Calculated properties

At the r2SCAN+rVV10 level, C10H18O4 (P21/c) shows a me*[010] of 4.0 mₑ and an electron effective mass me* along the c direction of 5.4 mₑ.

At the DFT-r2SCAN level, Rb3PmF6 (P21/c, no. 14) shows an electron effective mass in a direction tilted 5 degrees from the perpendicular to the ab plane of 0.53 mₑ, an electron effective mass in a direction tilted 5 degrees from the a axis of 0.55 mₑ and a me*[010] of 0.56 mₑ.

According to r2SCAN+rVV10, RbNa2GaI4 (P2/m, no. 10) has a me*[010] of 0.40 mₑ, an electron effective mass me* along the c direction of 0.41 mₑ and an electron effective mass perpendicular to the bc plane of 2.5 mₑ.

According to DFT-r2SCAN, KAsClF3 (P-1, no. 2) has an electron effective mass in a direction tilted 9 degrees from the a axis of 2.8 mₑ, a me* at 11° from the (010) plane normal of 12 mₑ and an effective mass mn* for electrons 10° away from the c axis of 31 mₑ.

According to r2SCAN+rVV10, ZrN2I4 (P-1, no. 2) has an electron effective mass along the a axis of 0.27 mₑ and a me*[010] of 44 mₑ.

According to r2SCAN+U, CoGa2GeO6 (C2/c, no. 15) has a conduction-band effective mass at 23° from [10−1] of 0.28 mₑ, a conduction-band effective mass at 9° from [101] of 0.30 mₑ and a me*[010] of 0.31 mₑ.

At the r2SCAN+rVV10 level, Cs4NpPu3Se8 (R-3m) shows an in-plane (ab) electron effective mass of 8.9 mₑ.

According to r2SCAN+rVV10, layered monoclinic GeS2 has an electron effective mass along the a axis of 0.35 mₑ, a me*[010] of 2.6 mₑ and an electron effective mass me* along the c direction of 10 mₑ.

According to DFT-r2SCAN, KNb5O13 (Pbcm, no. 57) has an electron effective mass me* along the c direction of 1.3 mₑ, a me*[010] of 2.6 mₑ and an electron effective mass along the a axis of 9.7 mₑ.

At the r2SCAN+rVV10 level, Ni(IO3)2·4H2O (P21/c) shows an electron effective mass in a direction tilted 15 degrees from the a axis of 2.2 mₑ, a me*[010] of 3.2 mₑ and an electron effective mass in a direction tilted 15 degrees from the perpendicular to the ab plane of 9.0 mₑ.

At the r2SCAN+rVV10 level, NpTeCl (Pmmn, no. 59) shows a me*[010] of 2.9 mₑ, an electron effective mass along the a axis of 3.0 mₑ and an electron effective mass me* along the c direction of 17 mₑ.

According to r2SCAN+rVV10, C12H17NO3S (P-1, no. 2) has a conduction-band effective mass at 8° from [1−10] of 10 mₑ and a conduction-band effective mass at 19° from [10−1] of 11 mₑ.

At the DFT-r2SCAN level, Tl2Ni(CN)4 (P21/c, no. 14) shows a me*[010] of 0.38 mₑ, an electron effective mass along the a axis of 1.3 mₑ and a me* (⊥ ab) of 16 mₑ.

At the DFT-r2SCAN level, ZnAl2Se4 (P-42m) shows an in-plane (ab) electron effective mass of 0.24 mₑ and an electron effective mass me* along the c direction of 0.19 mₑ.

According to r2SCAN+U, K3AgCo2F9 (C2/m) has a me*[010] of 0.83 mₑ, an electron effective mass in a direction tilted 2 degrees from the perpendicular to the ab plane of 0.93 mₑ and an electron effective mass in a direction tilted 2 degrees from the a axis of 6.5 mₑ.

At the r2SCAN+rVV10 level, C16H15ClN2O (P-1, no. 2) shows a me* along [111] of 1.2 mₑ and a conduction-band effective mass at 10° from [1−11] of 21 mₑ.

At the DFT-r2SCAN level, Gd2GeO5 (P21/c, no. 14) shows an electron effective mass in a direction tilted 18 degrees from the perpendicular to the ab plane of 0.55 mₑ, a me*[010] of 0.62 mₑ and an electron effective mass in a direction tilted 18 degrees from the a axis of 0.67 mₑ.

At the r2SCAN+rVV10 level, K2PaBr6 (P21/c, no. 14) shows a me*[010] of 17 mₑ and an electron effective mass in a direction tilted 17 degrees from the perpendicular to the ab plane of 24 mₑ.

According to r2SCAN+rVV10, SrLaAuTe3 (Cmcm, no. 63) has an electron effective mass along the a axis of 0.43 mₑ, a me*[010] of 1.0 mₑ and an electron effective mass me* along the c direction of 1.2 mₑ.

At the r2SCAN+U+rVV10 level, Na2Mn3I2Cl6 (R-3m, no. 166) shows an in-plane (ab) electron effective mass of 1.5 mₑ.

At the DFT-r2SCAN level, KSrBO3 (P63/mmc) shows an in-plane (ab) electron effective mass of 0.66 mₑ and an electron effective mass me* along the c direction of 0.38 mₑ.

At the r2SCAN+rVV10 level, KAgZnCl5 (C2/c, no. 15) shows an electron effective mass in a direction tilted 10 degrees from the perpendicular to the ab plane of 0.33 mₑ, an electron effective mass in a direction tilted 10 degrees from the a axis of 2.1 mₑ and a me*[010] of 8.4 mₑ.

According to r2SCAN+rVV10, C5H11F3N2 (P-1, no. 2) has a conduction-band effective mass at 18° from [110] of 3.3 mₑ, a conduction-band effective mass at 12° from [011] of 5.6 mₑ and an effective mass of conduction electrons along a direction inclined 24° to the reciprocal lattice vector a* of 8.8 mₑ.

At the r2SCAN+rVV10 level, KPdPaSe3 (Cmcm, no. 63) shows an electron effective mass along the a axis of 4.3 mₑ.